At the vdW-DF2 level, monoclinic Cu2HgSiTe3S in Cm shows a mixing enthalpy with respect to I-42m Cu2HgSiTe4 and I-42m Cu2HgSiS4 of 16.65 meV atom⁻¹.